hilgardite-type Ca$_2$B$_5$O$_9$Br | DFT-r2SCAN | occupation n_2p per B atom 1.1 | occupied B 2p band centre relative to the VBM -5.13 eV | occupation n_2p per O atom 5.0 | occupied O 2p band centre relative to the VBM -3.01 eV | occupation n_4p per Br atom 5.7 | occupied Br 4p band centre relative to the VBM -1.25 eV
C$_{18}$H$_{20}$N$_6$O$_6$ [P$\bar{1}$, No. 2] | r2SCAN+rVV10 | occupation n_2p per N atom 3.0 | occupied N 2p band centre relative to the VBM -6.47 eV